DFT results

Te2W, two-dimensional structure by HSE06@PBE (remark: doubtful: the step to a band edge, which was taken from another method's bands, may not hold here) => electron affinity χ 3.09 eV
TaSiC2 [P3m1] by MACE-MPA-0 (machine-learned potential) => mean atomic volume 12.6 Å³ per atom